bare Cu(111), surface Cu atom (bonded to 9 Cu, and to Si of the adsorbate; level with the adsorbate-free surface's top heavy atom; one of 2 alike) beside the adsorbed product of the step SiH3* → SiH2* + H* (earlier: SiH4 dissociates at its bond to H), coverage 1.14 per nm² by r2SCAN+rVV10 (remark: the product may have lower forms) -> smallest bond length d(Cu–Cu) 2.45 Å, max. Cu-Cu bond distance 2.64 Å, surface–adsorbate Cu–Si bond length 2.27 Å